{"formula": "H⁻ production by DEA to gas-phase TiHF with TiF as the neutral fragment", "xc": "B2GP-PLYP-D3(BJ)//ωB97X-D3(BJ)", "remark": "not checked against measurements", "thermochemical threshold energy at 0 K [eV]": 2.25}